DFT results

We ran MVS on trigonal SnCdPbTe3 (P3m1) and found that its computed minimum direct band gap is 1.140 eV. When B3N2As (I-4m2) is calculated with MN15-L, the computed minimum direct band gap is 1.349 eV. When monoclinic Au2AgTeSe3I (Cm) is calculated with RS-DDH, the computed minimum direct band gap is 1.446 eV. When monoclinic B3PAsSb (Cm) (under uniaxial strain of +0.8% in the [100] direction) is calculated with DD-RSH-CAM, the computed minimum direct band gap is 1.582 eV. When tetragonal HfBa2Se4 (I4/mmm) is calculated with revM11, the computed minimum direct band gap is 5.883 eV. When rhombohedral ordered LiMg0.5Hg0.5F3 (R3) is calculated with rev-vdW-DF2, the computed minimum direct band gap is 2.908 eV. When monoclinic Ba4SbICl4 (Cm) (under uniaxial strain of +1.5% in the [010] direction) is calculated with rev-vdW-DF2, the computed minimum direct band gap is 1.658 eV. We ran r2SCAN+D3(BJ)-ATM on orthorhombic BiCuS2 (Pnma) (under uniaxial strain of -1.6% in the [001] direction) and found that its computed minimum direct band gap is 0.824 eV. When unstrained BiCuS2 (Pnma) is measured, the band gap is 1.65 eV. We ran r2SCAN+rVV10 on ScSBr (C2/m) and found that its computed minimum direct band gap is 2.938 eV. When rhombohedral ordered In0.2Al0.8As0.2Sb0.8 (R3m) (+1.5% [11-20] uniaxial strain, lateral dimensions fixed) is calculated with HSE03, the computed minimum direct band gap is 0.316 eV. We ran DFT-LDA on monoclinic SnBr2I2 (C2/c) (pressure: 3 GPa) and found that its computed minimum direct band gap is 1.477 eV. We ran LAK on monoclinic SrAsH (P21/m) (ε_biax = +1.6% in the (010) plane) and found that its computed minimum direct band gap is 1.297 eV.